First-principles data

With HSE06, we obtain for cubic K2HfTeO6 (Fm-3m, cubic) (+2.4% uniaxial deformation along [001]) a theoretical direct band gap of 4.186 eV.

Calculations on CsRbMg2As2 (P4mm) (on the lattice of CsRbMg2P2) with HSE06 yield a theoretical direct band gap of 2.150 eV.

Calculations on In5PAs4 (R3m) with HSE06 yield a theoretical direct band gap of 0.522 eV.

With HSE06+D3, we obtain for rhombohedral H4SnNCl3 (R3, rhombohedral) (at 4.5 GPa) a theoretical direct band gap of 1.397 eV.

Calculations on rhombohedral zinc metatitanate (R3c, rhombohedral) (in the ZnSnO3 lattice) with HSE06 yield a theoretical direct band gap of 4.840 eV. As measured, unstrained ZnTiO3 (R-3) has a band gap of 3.1 eV.

With AM05, we obtain for Al5P4As (I-4m2) a theoretical direct band gap of 1.567 eV.

With r2SCAN0, we obtain for rock-salt GaN (Fm-3m) (+2% uniaxial strain along [001], other dimensions held) a theoretical direct band gap of 4.782 eV. As measured, unstrained GaN (P63mc) has a band gap of 3.44 eV (direct).

Calculations on triclinic BaBO3 (P1, triclinic) (at 3 GPa) with HISS yield a theoretical direct band gap of 6.430 eV.

With HISS, we obtain for rhombohedral InAl4PAs4 (R3m, rhombohedral) (-1.5% uniaxial deformation along [0001]) a theoretical direct band gap of 2.304 eV.

With GW (G₀W₀@PBEsol), we obtain for rhombohedral RbLaSe2 (R-3m, rhombohedral) a theoretical direct band gap of 3.866 eV.

With GW (G₀W₀@PBE), we obtain for rhombohedral ordered MgS0.5Se0.5 (R-3m, rhombohedral) (-0.5% isotropic strain within the (0001) plane) a theoretical direct band gap of 4.084 eV.

Calculations on monoclinic germania (P2_1/c, monoclinic) with DD-r2SCANH yield a theoretical direct band gap of 7.842 eV. When GeO2 (rutile, P42/mnm) is measured, the band gap is 4.68 eV.

Calculations on scheelite-type strontium molybdate (I4_1/a, tetragonal) with HSE06 yield a theoretical direct band gap of 5.247 eV.

With HSE06, we obtain for hexagonal KScO2 (P6_3/mmc, hexagonal) a theoretical direct band gap of 5.958 eV.

With HSE06, we obtain for rhombohedral VFe4AlSi2 (R-3m, rhombohedral) (-2.25% isotropic strain within the (10-10) plane) a theoretical direct band gap of 1.656 eV, a strain energy of 21.23 meV per atom and an average in-plane stress (tensile positive) of -14.91 GPa.

With PBEsol+D3(BJ), we obtain for C5N4 (R3c) a theoretical direct band gap of 5.524 eV.